[PET-OMAD-S (machine-learned potential)] AlN₂Sc (space group #129), P = 4.5 GPa: V/N = 9.7 Å³/atom